DFT results

strontium hafnium oxide (P4/mbm) by LDA (remark: doubtful: it includes the strain energy of another functional's geometry) -> E<sub>f</sub> -3.8 eV per atom [measured: SrHfO3 (monoclinic): formation enthalpy -1783.6 kJ/mol (298 K)]
SrCaZr<sub>2</sub>O<sub>6</sub> (P4/mmm) by LDA -> E<sub>f</sub> -3.6 eV per atom
MgSnCSe (R3m) by RPBE -> E<sub>f</sub> 0.4 eV per atom
ScInS<sub>2</sub>Se (P2/m) by PBEsol -> E<sub>f</sub> -1.0 eV per atom
SnGeSi<sub>2</sub>O<sub>8</sub> (Pmmm) by PBE -> E<sub>f</sub> -2.0 eV per atom
Li<sub>4</sub>MnO<sub>4</sub> (Cmcm) by PBE+U -> E<sub>f</sub> -2.1 eV per atom
SnCdO<sub>2</sub> (Cm), Cm site ordering, fraction of unlike pairs = 100% by r2SCAN (remark: doubtful: it includes the strain energy of another functional's geometry) -> E<sub>f</sub> -1.4 eV per atom
Rb<sub>2</sub>NaFe<sub>2</sub>F<sub>7</sub> (I4/mmm) by PBE+U -> E<sub>f</sub> -2.8 eV per atom
cubic LaAlO3 (Pm-3m) by PBE -> E<sub>f</sub> -3.3 eV per atom [measured: La2Al2O6 (R-3c): formation enthalpy -3588 kJ/mol (298 K)]
zinc silicon nitride (R-3m) by r2SCAN (remark: doubtful: it includes the strain energy of another functional's geometry) -> E<sub>f</sub> -0.4 eV per atom
Pb<sub>3</sub>ZrTi<sub>2</sub>O<sub>9</sub> (Cmmm) by MACE-MPA-0+D3(BJ) (machine-learned potential) -> E<sub>f</sub> -2.5 eV per atom
silver sulfobromide (R3) by r2SCAN -> E<sub>f</sub> -0.3 eV per atom
MoTiTe<sub>4</sub> (P-6m2) by rev-vdW-DF2 -> E<sub>f</sub> -0.4 eV per atom
Mo<sub>4</sub>S<sub>3</sub>Se<sub>4</sub>Te (Cm) by r²SCAN+rVV10 (remark: doubtful: it includes the strain energy of another functional's geometry) -> E<sub>f</sub> -0.8 eV per atom
GaAlB<sub>2</sub>N<sub>4</sub> (Pm) by LDA (remark: doubtful: it includes the strain energy of another functional's geometry) -> E<sub>f</sub> -1.0 eV per atom
Sc<sub>3</sub>Ru<sub>2</sub> (P6<sub>3</sub>/m) by PBE -> E<sub>f</sub> -0.3 eV per atom
SnPbTe<sub>2</sub> (R-3m) by r2SCAN (remark: doubtful: it includes the strain energy of another functional's geometry) -> E<sub>f</sub> -0.4 eV per atom
Sn2Ge3Si3 (P3m1) by SevenNet-l3i5 (machine-learned potential) -> E<sub>f</sub> 0.1 eV per atom
CdPbSe<sub>2</sub> (P-6m2) by r²SCAN+rVV10 -> E<sub>f</sub> -0.4 eV per atom
HfNb<sub>2</sub>N<sub>3</sub> (P-3m1) by optB88-vdW -> E<sub>f</sub> -1.5 eV per atom
CoNi<sub>2</sub>Ag<sub>3</sub> (Cm) by PET-OMat-S (machine-learned potential) -> E<sub>f</sub> 0.4 eV per atom
Pb<sub>3</sub>SnTi<sub>2</sub>O<sub>9</sub> (Cmmm) by SevenNet-l3i5+D3(BJ) (machine-learned potential) -> E<sub>f</sub> -2.1 eV per atom
BiSbO<sub>2</sub>Se<sub>2</sub> (Cmmm) by MACE-MPA-0 (machine-learned potential) (remark: doubtful: it relaxed to a cell whose proportions differ from the given one's by over 8%) -> E<sub>f</sub> -0.6 eV per atom
Pt<sub>2</sub>GeSi (Pmc2<sub>1</sub>) by WC (remark: doubtful: it includes the strain energy of another functional's geometry) -> E<sub>f</sub> -0.6 eV per atom
ScInN<sub>2</sub> (C2) by SevenNet-0 (machine-learned potential) -> E<sub>f</sub> -0.8 eV per atom
TaAsF (P3m1) by SevenNet-0 (machine-learned potential) (remark: doubtful: it includes the strain energy of another functional's geometry) -> E<sub>f</sub> -1.0 eV per atom
Al<sub>4</sub>PAs<sub>3</sub> (Amm2) by PET-MAD-S 1.6 (machine-learned potential) -> E<sub>f</sub> -0.6 eV per atom
Li<sub>2</sub>Ga<sub>2</sub>SSe<sub>3</sub> (P3m1) by PBE+D3(BJ) -> E<sub>f</sub> -0.6 eV per atom
WSnSi (Cm) by PET-OMAD-S (machine-learned potential) -> E<sub>f</sub> 0.1 eV per atom
FeZr<sub>2</sub>O<sub>5</sub> (Cmcm) by PBE+U -> E<sub>f</sub> -3.3 eV per atom
Sr2InMnO5F (Pmmm) by r2SCAN (remark: not the ground state; doubtful: it includes the strain energy of another functional's geometry) -> E<sub>f</sub> -2.6 eV per atom
TaSiC2 (P-4m2) by optB88-vdW -> E<sub>f</sub> 0.1 eV per atom